- Ba2Y(CO3)2F3 in Pbcn, at 600 K: DFT (r2SCAN) a-axis phonon thermal conductivity κph 1.0 W/mK, lattice thermal conductivity κl in the b direction 1.0 W/mK, lattice thermal conductivity along [001] 1.0 W/mK
- BiCoO(PO4) in No. 14, at T = 600 K: r2SCAN+U lattice thermal conductivity 1.4 W/mK, lattice thermal conductivity κl in the absence of isotopic disorder 1.4 W/mK, κph with boundary scattering for 100 nm grains 1.2 W/mK, lattice heat diffusivity 0.48 mm²/s, volumetric specific heat at constant volume 2.89 MJ/(m³ K), heat-capacity-weighted phonon–phonon linewidth in per cent of frequency 6.2
- MgMnP4O12 in C2/c, at 300 K: r2SCAN+U a-axis phonon thermal conductivity κph 1.6 W/mK, lattice thermal conductivity κl in the b direction 2.0 W/mK, lattice thermal conductivity along [001] 1.6 W/mK
- CuNiAuO4 in No. 74, at T = 600 K: r2SCAN+U (remark: metallic, and in good metals electrons carry most of the heat; the lattice part leaves out scattering by electrons, so may be too high) lattice thermal conductivity 3.7 W/mK, lattice thermal conductivity κl in the absence of isotopic disorder 3.7 W/mK, κph with boundary scattering for 100 nm grains 2.8 W/mK, lattice heat diffusivity 1.0 mm²/s, volumetric specific heat at constant volume 3.52 MJ/(m³ K), heat-capacity-weighted phonon–phonon linewidth in per cent of frequency 7.0
- Ca2FeN2 in No. 12, at T = 600 K: DFT (r2SCAN) a-axis phonon thermal conductivity κph 4.7 W/mK, lattice thermal conductivity κl in the b direction 4.8 W/mK, lattice thermal conductivity along [001] 3.8 W/mK
- SrHfO3 in R-3, at 600 K: DFT (r2SCAN) lattice thermal conductivity 3.8 W/mK, lattice thermal conductivity κl in the absence of isotopic disorder 3.8 W/mK, κph with boundary scattering for 100 nm grains 2.7 W/mK, lattice heat diffusivity 1.5 mm²/s, volumetric specific heat at constant volume 2.64 MJ/(m³ K), heat-capacity-weighted phonon–phonon linewidth in per cent of frequency 4.5
- CaMg(PO4)F in C2/c, at 300 K: DFT (r2SCAN) a-axis phonon thermal conductivity κph 2.1 W/mK, lattice thermal conductivity κl in the b direction 2.2 W/mK, lattice thermal conductivity along [001] 2.0 W/mK
- CuGa2AsSe2 in No. 119, at T = 300 K: DFT (r2SCAN) a-axis phonon thermal conductivity κph 11 W/mK, lattice thermal conductivity κl in the b direction 11 W/mK, lattice thermal conductivity along [001] 7.2 W/mK
- L12 FePd3, at T = 300 K: DFT (r2SCAN) (remark: metallic, and in good metals electrons carry most of the heat; the lattice part leaves out scattering by electrons, so may be too high) lattice thermal conductivity 4.8 W/mK, lattice thermal conductivity κl in the absence of isotopic disorder 4.8 W/mK, κph with boundary scattering for 100 nm grains 3.9 W/mK, lattice heat diffusivity 1.7 mm²/s, volumetric specific heat at constant volume 2.75 MJ/(m³ K), heat-capacity-weighted phonon–phonon linewidth in per cent of frequency 2.8
- KBPO4F in No. 9, at T = 600 K: DFT (r2SCAN) a-axis phonon thermal conductivity κph 2.5 W/mK, lattice thermal conductivity κl in the b direction 2.4 W/mK, lattice thermal conductivity along [001] 0.65 W/mK
- AgCuIn2Te4 in No. 82, at T = 300 K: r2SCAN+rVV10 lattice thermal conductivity 3.1 W/mK, lattice thermal conductivity κl in the absence of isotopic disorder 3.1 W/mK, κph with boundary scattering for 100 nm grains 1.6 W/mK, lattice heat diffusivity 2.4 mm²/s, volumetric specific heat at constant volume 1.28 MJ/(m³ K), heat-capacity-weighted phonon–phonon linewidth in per cent of frequency 2.4
- α-lanthanum metaborate, at T = 300 K: DFT (r2SCAN) lattice thermal conductivity 5.7 W/mK, lattice thermal conductivity κl in the absence of isotopic disorder 5.8 W/mK, κph with boundary scattering for 100 nm grains 4.6 W/mK, lattice heat diffusivity 2.5 mm²/s, volumetric specific heat at constant volume 2.25 MJ/(m³ K), heat-capacity-weighted phonon–phonon linewidth in per cent of frequency 1.6